When Ta3 W1(321) in Pm3̄n is calculated with r2SCAN meta-GGA, the E_vac − E_F is 3.97 eV.